Calculated properties

## methylated amorphous SiO2 with 2.8 Si-CH3/nm² and 1.4 OH/nm² (model of SiOCH), reaction C3H9Si* + H2 → C3H10Si + H* at a full inhibitor layer of hexamethyldisilazane (bound by SiMe3(NHSiMe3) + H* → SiC3H9* + SiC3H11N; 0.7 per nm²), slab cell with a surface area of 1.45 nm²
optB88-vdW//r2SCAN+rVV10 results
remark: r2SCAN+rVV10 missed its lab check on layers' densities and losses; one patch of a glass that a learned potential made; the slab may have a lower form
activation barrier (from the adsorbed state): 2.64 eV
transition-state energy (relative to the separated reactants): 2.53 eV
reaction energy (from the separated reactants to the adsorbed products): 0.87 eV
reaction energy (from the separated reactants to the separated products): 1.50 eV
desorption energy of the gaseous product: 0.63 eV

## otherwise H-covered Si(110), reaction SiH3* → SiH* + H2(g) (elimination from an adsorbed fragment; the group's H leaves with one of its own H atoms) at two bonded surface atoms (Si-SiH3 and Si-H), 1.25 nm² cell
ωB97M-V//r2SCAN+rVV10 results
remark: not checked against measurements; the saddle covers only part of the step
activation barrier: 2.19 eV
overall barrier (largest rise from any state to a later one, desorption included): 2.25 eV